Calculated properties

With r2SCAN + SOC, we obtain for holes in Cs₃PtH₅ in P4/mbm a 300 K Seebeck coefficient when doped to 1e+18 carriers per cubic centimeter of 458 μV/K, a 300 K Seebeck coefficient when doped to 1e+19 carriers per cubic centimeter of 264 μV/K, a 300 K Seebeck coefficient when doped to 1e+20 carriers per cubic centimeter of 100 μV/K and a 300 K Seebeck coefficient when doped to 1e+21 carriers per cubic centimeter of 27 μV/K.
Calculations on holes in orthorhombic LiTiO(PO₄) with r2SCAN + SOC yield a 300 K Seebeck coefficient when doped to 1e+18 carriers per cubic centimeter of 694 μV/K, a 300 K Seebeck coefficient when doped to 1e+19 carriers per cubic centimeter of 496 μV/K, a 300 K Seebeck coefficient when doped to 1e+20 carriers per cubic centimeter of 300 μV/K and a 300 K Seebeck coefficient when doped to 1e+21 carriers per cubic centimeter of 119 μV/K.
With HSE06 + SOC, we obtain for holes in La₂HfN₂Se₂ in I4/mmm a 300 K Seebeck coefficient when doped to 1e+18 carriers per cubic centimeter of 391 μV/K, a 300 K Seebeck coefficient when doped to 1e+19 carriers per cubic centimeter of 204 μV/K, a 300 K Seebeck coefficient when doped to 1e+20 carriers per cubic centimeter of 83 μV/K and a 300 K Seebeck coefficient when doped to 1e+21 carriers per cubic centimeter of 23 μV/K.
Calculations on electrons in Ag₃TaTe₄ in P-43m with r2SCAN + SOC (remark: The undoped crystal's own electrons and holes change the coefficient by 10 μV/K or more up to 10¹⁸ per cm³ at 900 K, and the second set's often at heavier doping and lower temperature too. Those values hang on the gap, and on giving electrons and holes the same relaxation time. r2SCAN usually makes a gap too narrow. HSE06 gives these bands a gap of 1.75 eV) yield a 300 K Seebeck coefficient when doped to 1e+18 carriers per cubic centimeter of -618 μV/K, a 300 K Seebeck coefficient when doped to 1e+19 carriers per cubic centimeter of -420 μV/K, a 300 K Seebeck coefficient when doped to 1e+20 carriers per cubic centimeter of -227 μV/K and a 300 K Seebeck coefficient when doped to 1e+21 carriers per cubic centimeter of -64 μV/K.
With r2SCAN + SOC, we obtain for electrons in SrNb₈O₁₄ in Pbam (remark: The undoped crystal's own electrons and holes change the coefficient by 10 μV/K or more up to 10¹⁹ per cm³ at 600 K and up to 10²⁰ at 900 K, and the second set's often at heavier doping and lower temperature too. Those values hang on the gap, and on giving electrons and holes the same relaxation time. r2SCAN usually makes a gap too narrow. HSE06 gives these bands a gap of 0.92 eV) a 300 K Seebeck coefficient when doped to 1e+18 carriers per cubic centimeter of -593 μV/K, a 300 K Seebeck coefficient when doped to 1e+19 carriers per cubic centimeter of -402 μV/K, a 300 K Seebeck coefficient when doped to 1e+20 carriers per cubic centimeter of -206 μV/K and a 300 K Seebeck coefficient when doped to 1e+21 carriers per cubic centimeter of -46 μV/K.
With r2SCAN + SOC, we obtain for holes in BaSc₂(SeO₃)₄ in P-1 a 300 K Seebeck coefficient when doped to 1e+18 carriers per cubic centimeter of 617 μV/K, a 300 K Seebeck coefficient when doped to 1e+19 carriers per cubic centimeter of 420 μV/K, a 300 K Seebeck coefficient when doped to 1e+20 carriers per cubic centimeter of 234 μV/K and a 300 K Seebeck coefficient when doped to 1e+21 carriers per cubic centimeter of 95 μV/K.
With HSE06 + SOC, we obtain for holes in BaLa₂Se₄ in I-42d a 300 K Seebeck coefficient when doped to 1e+18 carriers per cubic centimeter of 506 μV/K, a 300 K Seebeck coefficient when doped to 1e+19 carriers per cubic centimeter of 316 μV/K, a 300 K Seebeck coefficient when doped to 1e+20 carriers per cubic centimeter of 174 μV/K and a 300 K Seebeck coefficient when doped to 1e+21 carriers per cubic centimeter of 79 μV/K.
With HSE06, we obtain for electrons in PrOI in P4/nmm a 300 K Seebeck coefficient when doped to 1e+18 carriers per cubic centimeter of -680 μV/K, a 300 K Seebeck coefficient when doped to 1e+19 carriers per cubic centimeter of -482 μV/K, a 300 K Seebeck coefficient when doped to 1e+20 carriers per cubic centimeter of -287 μV/K and a 300 K Seebeck coefficient when doped to 1e+21 carriers per cubic centimeter of -105 μV/K.
Calculations on holes in Nb₂Rh₂GaSb in I-42d with HSE06 + SOC yield a 300 K Seebeck coefficient when doped to 1e+18 carriers per cubic centimeter of 485 μV/K, a 300 K Seebeck coefficient when doped to 1e+19 carriers per cubic centimeter of 290 μV/K, a 300 K Seebeck coefficient when doped to 1e+20 carriers per cubic centimeter of 122 μV/K and a 300 K Seebeck coefficient when doped to 1e+21 carriers per cubic centimeter of 48 μV/K.
Calculations on electrons in ordered SrHf₀.₅Zr₀.₅O₃ in Fm-3m with HSE06 + SOC yield a 300 K Seebeck coefficient when doped to 1e+18 carriers per cubic centimeter of -492 μV/K, a 300 K Seebeck coefficient when doped to 1e+19 carriers per cubic centimeter of -298 μV/K, a 300 K Seebeck coefficient when doped to 1e+20 carriers per cubic centimeter of -132 μV/K and a 300 K Seebeck coefficient when doped to 1e+21 carriers per cubic centimeter of -43 μV/K.
Calculations on holes in CsSbF₆ in R-3 with r2SCAN + SOC (remark: The holes are so heavy that they may hop rather than move in bands, which the calculation assumes) yield a 300 K Seebeck coefficient when doped to 1e+18 carriers per cubic centimeter of 876 μV/K, a 300 K Seebeck coefficient when doped to 1e+19 carriers per cubic centimeter of 677 μV/K, a 300 K Seebeck coefficient when doped to 1e+20 carriers per cubic centimeter of 479 μV/K and a 300 K Seebeck coefficient when doped to 1e+21 carriers per cubic centimeter of 280 μV/K.
Calculations on holes in GeOSe in P2₁/c with HSE06 + SOC yield a 300 K Seebeck coefficient when doped to 1e+18 carriers per cubic centimeter of 650 μV/K, a 300 K Seebeck coefficient when doped to 1e+19 carriers per cubic centimeter of 452 μV/K, a 300 K Seebeck coefficient when doped to 1e+20 carriers per cubic centimeter of 257 μV/K and a 300 K Seebeck coefficient when doped to 1e+21 carriers per cubic centimeter of 84 μV/K.
With HSE06 + SOC, we obtain for holes in BaLa2MgO5 in Immm a 300 K Seebeck coefficient when doped to 1e+18 carriers per cubic centimeter of 702 μV/K, a 300 K Seebeck coefficient when doped to 1e+19 carriers per cubic centimeter of 504 μV/K, a 300 K Seebeck coefficient when doped to 1e+20 carriers per cubic centimeter of 311 μV/K and a 300 K Seebeck coefficient when doped to 1e+21 carriers per cubic centimeter of 144 μV/K.
Calculations on holes in Zn(AsF₆)₂ in P-1 with r2SCAN + SOC (remark: The holes are so heavy that they may hop rather than move in bands, which the calculation assumes) yield a 300 K Seebeck coefficient when doped to 1e+18 carriers per cubic centimeter of 794 μV/K, a 300 K Seebeck coefficient when doped to 1e+19 carriers per cubic centimeter of 596 μV/K, a 300 K Seebeck coefficient when doped to 1e+20 carriers per cubic centimeter of 397 μV/K and a 300 K Seebeck coefficient when doped to 1e+21 carriers per cubic centimeter of 200 μV/K.
With HSE06 + SOC, we obtain for holes in K₂CN₂ in C2/m a 300 K Seebeck coefficient when doped to 1e+18 carriers per cubic centimeter of 746 μV/K, a 300 K Seebeck coefficient when doped to 1e+19 carriers per cubic centimeter of 548 μV/K, a 300 K Seebeck coefficient when doped to 1e+20 carriers per cubic centimeter of 351 μV/K and a 300 K Seebeck coefficient when doped to 1e+21 carriers per cubic centimeter of 160 μV/K.
Calculations on electrons in Sm₄N₂S₃ in C2/m with HSE06 yield a 300 K Seebeck coefficient when doped to 1e+18 carriers per cubic centimeter of -574 μV/K, a 300 K Seebeck coefficient when doped to 1e+19 carriers per cubic centimeter of -376 μV/K, a 300 K Seebeck coefficient when doped to 1e+20 carriers per cubic centimeter of -184 μV/K and a 300 K Seebeck coefficient when doped to 1e+21 carriers per cubic centimeter of -28 μV/K.